| Compound | Space group | Case | Theory | Remark | Result |
|---|---|---|---|---|---|
| CH3 adsorbed on Ir(211) | - | 1.09 nm² cell | rev-vdW-DF2 | - | φ (coverage 0.9 nm⁻²) 5.17 eV; adsorbate Bader charge, averaged over the adlayer, at 0.9 adsorbates/nm² -0.14 e; φ (coverage 3.7 nm⁻²) 4.64 eV; adsorbate Bader charge, averaged over the adlayer, at 3.7 adsorbates/nm² -0.15 e; φ (coverage 5.5 nm⁻²) 4.60 eV; adsorbate Bader charge, averaged over the adlayer, at 5.5 adsorbates/nm² -0.15 e |
| gas-phase electron-impact dissociative ionization NiI(NH2) + e⁻ → NH2⁺ + NiI + 2e⁻ | - | - | PBE0-D3(BJ)//ωB97X-D3(BJ) | not checked against measurements | thermodynamic threshold (T = 0 K) 14.00 eV |
| amorphous indium gallium zinc oxide with an atomic ratio of In:Ga:Zn = 1:3:6 | - | O atom (bonded to 1 In and 3 Zn; 3.29 Å from the defect) at an O vacancy holding two H (charge +2; as one H on metal and a hydroxyl; the missing O was bonded to 1 In, 1 Ga and 1 Zn; nearest metals Ga at 2.1 Å, Zn at 2.5 Å, In at 2.7 Å, Zn at 3.3 Å and Ga at 3.5 Å) | HSE06 on r2SCAN geometries | such values missed their lab check; a learned potential made the glass | C_Q (e²qQ/h) of ¹⁷O 2.53 MHz |
| one W atom on free-standing monolayer 1H-WSe2 with a vacancy of one W and three of its Se neighbours (cut from the upper face) | - | where it lands from above | r2SCAN+rVV10 | - | atoms-in-molecules (AIM) charge on W 0.83 e; m_Hirshfeld(W) 0.00 μB; total magnetisation 0 μB; shortest W-Se distance 2.49 Å; shortest W–W interatomic distance 2.64 Å |
| isolated neutral V–Co atom pair | - | lowest electronic state found, classical scattering by the repulsive part of the potential, Co striking V at rest, by laboratory energy | scalar-relativistic r2SCAN | not checked against measurements | −(1/N)(dE/dx)_n at E = 216 eV 308 eV Å²; −(1/N)(dE/dx)_n at E = 647 eV 582 eV Å²; −(1/N)(dE/dx)_n at E = 2157 eV 1070 eV Å²; −(1/N)(dE/dx)_n at E = 6471 eV 1670 eV Å² |
| perovskite polymorph of PbTiO3 | - | (001) film at -3% biaxial strain, space group P4mm | r2SCAN+rVV10 | not checked against measurements; functionals give different forms of the perovskite cell | average length of the bonds to lead 2.617 Å; min. Pb bond length 2.503 Å; effective CN of Pb atoms 7.8; maximum displacement d_max of Pb from its ideal site 0.53 Å; average length of the bonds to titanium 1.907 Å; min. Ti bond length 1.761 Å |
| the reaction SiI3N(C(CH3)(NCH3))(CH3)* → Me-amd* + SiI3* on Ni/Si-terminated NiSi(111) | - | Me-amd: N,N'-dimethylacetamidinate | optB88-vdW//rev-vdW-DF2 | the same calculation in rev-vdW-DF2 missed its lab check; a lower, chelated state may have been missed; a lower path, on which other bonds change too, may exist; only an estimate, as no saddle converged | energy barrier for the surface reaction from the adsorbed initial state 0.76 eV |
| Ba1 Ni2 P4 | I4/mmm | r2SCAN structure | LAK | - | (ρ₀λ)_a, constant mean free path 19.1 ×10⁻¹⁶ Ω m²; (ρ₀λ)_c, constant mean free path 20.1 ×10⁻¹⁶ Ω m²; ρλ product (constant mean free path, from the direction-averaged conductivity) 19.5 ×10⁻¹⁶ Ω m² |